DFT results

Formula; Symmetry; Case; Functional; Calculated band gap [eV]
InGeCrF6; P3; -0.75% strain applied along the [11-20] axis; TPSSh; 2.97
MgCd4S2Se3; Imm2; -; DFT (r2SCAN); 1.49
NaSr2O6I; Fm-3m; -; r2SCANh+SOC; 4.59
ZnIn2; I4/mcm; in the unit cell of AgIn2; r2SCAN+SOC; 0.00
MgCd2HgS4; Pm; -1.2% strain applied along the [001] axis; hybrid DFT (HSE06); 2.14
TaMo4; I4/m; -; hybrid DFT (HSE06); 0.00
PtBr2ClI; C2/m; -; rev-vdW-DF2; 0.38
LaCu3B; Pm-3m; on the lattice of LaRh3B; WC; 0.00